Formula & Symmetry & System & Functional & Remark & Dislocation binding energy for a Fermi level 0.52 eV above the valence band maximum, positive if attractive [eV] & Dislocation binding energy for a Fermi level 1.72 eV above the valence band maximum, positive if attractive [eV] \\
\hline
SiC (carborundum) & F-43m, #216 & interstitial lithium at the 90° Shockley partial with an carbon core, Burgers vector 1/6⟨112⟩, line along ⟨110⟩, glide plane (111), core structure: glide set, with the double-period reconstruction, one defect per 12.3 Å of line & DFT-r2SCAN & this method missed its lab check in Si & 0.88 & 0.88 \\